First-principles data

tetragonal La2Fe2O3S2 (I4/mmm)
functional: mBEEF
magnetization M: 0.89 μB per atom

rhombohedral LuSc3O6 (R3), constrained to the LaSc3O6 lattice
functional: DFT (r2SCAN)
minimum optical phonon frequency ω_min at the Γ point (imaginary modes negative): 147.9 1/cm
direction-averaged optical dielectric constant: 4.306
directionally averaged long-wavelength refractive index: 2.075
birefringence (ne − no): -0.080

monoclinic Sc3Al3P2O6 (C2/m)
functional: DFT (r2SCAN)
volume: 12.8 Å^3/atom

monoclinic KClF2 (C2/m)
functional: r²SCAN0
calculated electronic band gap: 6.39 eV

Ga4AlBN6 (R3), +2% uniaxial strain along [0001], other dimensions held
functional: hybrid DFT (HSE06)
calculated lowest direct bandgap: 3.830 eV

trigonal ordered Ga0.625Al0.375Sb (P3m1)
functional: PET-OMat-S (machine-learned potential)
Hill shear modulus: 27.70 GPa
Young's modulus E in the Hill approximation: 68.92 GPa
C11: 84.95 GPa
C12: 29.99 GPa
C13: 19.84 GPa
C33: 94.84 GPa

monoclinic Mg2TiGeO6 (C2/m)
functional: DFT (PBEsol)
volume: 9.4 Å^3/atom

As2Se3 (C2/m), -1.5% uniaxial strain along [100]
functional: HSE06+D3(BJ)
calculated electronic band gap: 0.87 eV
experimental value: unstrained As2Se3 (amorphous): optical gap = 1.76 eV (300 K, liquid quenched)